{"compound": "hexagonal Ga2S3", "system": "under biaxial strain of +2% in the (11-20) plane", "method": "PBEsol", "computed Eg^dir [eV]": 1.644, "measured": "unstrained Ga2S3 (α, monoclinic, Cc): optical gap = 3.44 eV"}